Computed values

Crystal  Symmetry  System  Method  Result
Sr2CaSnTe4  P2/m  -  r²SCAN+rVV10  calculated widest gap in the density of states around E_F 1.932 eV; calculated electronic gap between occupied and empty levels 1.932 eV
Hf4MgN5  No. 87  neutral hafnium vacancy defect (VHf), periodic cell with 30 atoms  DFT (PBEsol)  N(E) within ~0.4 eV of E_F 0.171 states/eV per atom
PdBa2Ge  -  thin (11-20)-oriented layer, ≈9-Å-thick layer with the outermost Pd substituted by Pt, indices in the ordered crystal's lattice basis  GAM  work function Φ 2.68 eV
SnRh2Ti  No. 139  -  HSE06 hybrid DFT  N(E) within ~0.2 eV of E_F 0.120 states/eV per atom
RhPdBaGe2  No. 119  silver substitutional on palladium (AgPd), 1 out of 5  r2SCAN meta-GGA  substitutional energy 1.51 eV
GaPdY2  No. 11  -  DFT (PBEsol)  N(E) within ~0.4 eV of E_F 0.679 states/eV per atom
Cu10ZrSc  No. 47  -  r2SCAN meta-GGA  length of lattice vector a 4.056 Å; b-axis lattice constant 4.831 Å; c-axis lattice parameter 8.354 Å
Rh3TiZr2  No. 71  neutral interstitial zirconium (Zr_i), supercell size: 36 atoms, reference: pure elements  DFT (PBEsol)  ΔE_f 4.49 eV